DFT results

compound	case	theory	remark	activation energy for reaction out of the adsorbed state from the Arrhenius equation at 250 °C [eV]	log10(ν / s⁻¹) of the reaction out of the adsorbed state at 250 °C	log10(k/s⁻¹) from the adsorbed state at 250 °C	log10 k$_r$ (reverse reaction, k$_r$ in s⁻¹) at 250 °C	log10 of the reactive uptake coefficient at 250 °C
amorphous SiO$_2$ with 4.1 OH/nm²	reaction O-H* + Ru(dmpd)2 → O-Ru(dmpd)* + Hdmpd (Ru(dmpd)2 = bis(2,4-dimethylpentadienyl)ruthenium) at a full inhibitor layer of acetic acid (bound by AcOH + OH* → C2H3O2* + H2O; 3.4 per nm²), 1.45 nm² supercell, gas pressure 10 Pa	transition-state theory on r2SCAN+rVV10	not checked against measurements; from a constrained structure, not a true saddle; one patch of a glass that a learned potential made; the slab has a lower form; with estimated vibrations	1.53	13.5	-1.2	9.6	-13.7